{"compound": "gas-phase abstraction Ir(EtCp)(cod) + H → Ir(cyclo[C(CHCH3)CHCHCHCH])(cod) + H2", "system": "cod: 1,5-cyclooctadiene", "method": "PBE0-D3(BJ)//ωB97X-D3(BJ)", "remark": "the same calculation in ωB97M-V missed its lab check on transition metals' reaction enthalpies", "reaction enthalpy at 298 K [kJ/mol]": -58.1}
{"compound": "α-cristobalite SiO2(101) surface with 4.9 NH2/nm²", "system": "gain peak (mostly the N-H stretch of NH2 bonded to Hf and Si) in the infrared difference spectrum (after less before, reacting groups only, field normal to the surface, 20 cm-1 line width) of the step N-H* + HfCl4 → N-HfCl3* + HCl, A_cell = 1.6 nm²", "method": "r²SCAN+rVV10", "remark": "not checked against measurements; one of several forms of this termination; the product may have lower forms", "infrared intensity gained (per cell, as that of one line of the same height) [km/mol]": 10}
{"compound": "bare ruthenium(10-10)", "system": "reaction aniline → C6H6N* + H* (by C-H scission), 0.92 nm² slab cell, gas phase at 10 Pa", "method": "transition-state theory on rev-vdW-DF2//r²SCAN+rVV10", "remark": "this method missed its lab check on sticking probabilities; its electronic state is in doubt; r2SCAN+rVV10's magnetism here may be an artefact", "Arrhenius activation energy of the reaction from the adsorbed state (250 °C) [eV]": 0.17, "log10 of the rate constant of the reaction from the adsorbed state in s⁻¹ (250 °C)": 11.5, "log10 of the reverse rate constant in s⁻¹ (250 °C)": 6.5, "log10 of the reaction probability per collision (250 °C)": 0.0}
{"compound": "carbon (C)", "space_group": "No. 227", "system": "nearest-neighbor C_i–C_i pair, charge -1, spin 1/2, about C1 symmetry, nucleus: C with 3 C at 1.49 to 1.54 Å, with the most spin", "method": "DD-PBE0 on HSE06 geometries", "isotropic ¹³C hyperfine coupling a [MHz]": 232, "axial ¹³C hyperfine coupling b (A∥ = a + 2b) [MHz]": 35.7, "net spin on the atom (in its Voronoi cell) [electrons]": 0.328}
{"compound": "F/TiN(111) (1 ML, adsorbed at the next-layer N sites)", "system": "H2 adsorbed, slab cell with a surface area of 0.93 nm²", "method": "transition-state theory on rev-vdW-DF2//r²SCAN+rVV10", "remark": "not checked against measurements", "log10 of the rate constant of molecular desorption in s⁻¹ (150 °C)": 11.9, "log10 of the rate constant of molecular desorption in s⁻¹ (250 °C)": 11.8, "log10 of the rate constant of molecular desorption in s⁻¹ (350 °C)": 11.7, "log10 of the rate constant of molecular desorption in s⁻¹ (450 °C)": 11.6}
{"compound": "Cu", "space_group": "Fm-3m", "system": "free-standing 0.76 nm thick (110) film, 6 atomic layers, with 5.5 F atoms/nm² adsorbed in an ordered layer on the top face", "method": "PBEsol on rescaled r²SCAN geometries", "remark": "not checked against measurements", "adsorption energy per F atom (against ½ F2, negative if bound, without zero-point energy) [eV]": -3.17}
{"compound": "the reactant complex of the gas-phase oxidative addition Ru(C2H5)Cp(CO) + SiH2Cl2 → Ru(SiH2Cl)(C2H5)CpCl(CO)", "system": "singlet", "method": "r²SCAN-D4//ωB97X-D3(BJ)", "remark": "not checked against measurements", "enthalpy at 298 K relative to the separated reactants [kJ/mol]": -121.3}
{"compound": "gas-phase dissociative ionization e⁻ + SnHMe → SnH + CH3⁺ + 2 e⁻", "method": "ωB97M-V//ωB97X-D3(BJ)", "remark": "not checked against measurements", "thermochemical threshold energy at 0 K [eV]": 12.04}
{"compound": "TiSi(210) surface reaction SiH3Br* → SiH2Br* + H* (Si-terminated slab, cell edges b < c < a)", "method": "rev-vdW-DF2", "remark": "it probably has a faster way to split", "Si-H distance in the transition state (breaking bond) [Å]": 1.96, "magnitude of the transition state's imaginary frequency (rigid slab) [cm-1]": 578, "net Bader charge on the adsorbate in the transition state [e]": -0.89, "zero-point correction to the forward barrier [eV]": -0.08}
{"compound": "a-HfO2 with a surface OH coverage of 6.7 per nm²", "system": "reaction O-H* + HfCp2Cl2 → O-Hf(C5H5)Cl2* + CpH (HfCp2Cl2 = dichlorobis(cyclopentadienyl)hafnium) at a full inhibitor layer of aniline (bound by aniline + OH* → C6H6N* + H2O; 4.2 per nm²), less one molecule per cell,, 1.19 nm² slab cell, gas phase at 10 Pa", "method": "transition-state theory on ωB97M-V//r²SCAN+rVV10", "remark": "not checked against measurements; from a constrained structure, not a true saddle; one patch of a glass that a learned potential made; with estimated vibrations", "log10 of the rate constant of the reaction from the adsorbed state in s⁻¹ (250 °C)": -11.7}
{"compound": "Si vacancy with added 2 H near the interface of SiO2 on the polar faces of 4H-SiC", "system": "depth 3.2 Å in the 4H-SiC, SiO2 on Si-face (0001), interface 1", "method": "r2SCAN", "remark": "one site in one model; not checked against measurements", "binding energy (positive if bound) relative to 2 separate atoms of interstitial H 7.0 Å into the 4H-SiC (Fermi level at mid-gap of 4H-SiC) [eV]": 8.17, "binding energy (positive if bound) relative to 2 separate atoms of interstitial H 7.0 Å into the 4H-SiC (Fermi level at the CBM of 4H-SiC) [eV]": 5.77}
{"compound": "amorphous phase of In-Ga-Zn-O with 2:1:1 cation stoichiometry", "system": "O atom (bonded to 2 In and 1 Ga; 2.52 Å from the defect) at an O vacancy holding one H (charge +1; as H on metal; the missing O was bonded to 2 Ga and 1 Zn; nearest metals Ga at 1.8 Å, Zn at 1.9 Å, Ga at 2.6 Å, Ga at 2.7 Å and Ga at 3.7 Å)", "method": "LAK on r²SCAN geometries", "remark": "such values missed their lab check; a learned potential made the glass", "quadrupole coupling C_Q of ¹⁷O [MHz]": 5.02}